Computed values

(100)-oriented MgCd4SSe4 surface (space group Imm2, #44), thickness t = 6.4 Å
functional: PBE+D3
ionization energy: 5.45 eV

HfSnS2Se2 (space group Cm, #8)
functional: PET-OMAD-S (machine-learned potential)
Hill shear modulus: 23.52 GPa
aggregate Young's modulus Y (VRH): 58.40 GPa
polycrystalline Poisson's ratio ν (Hill average): 0.242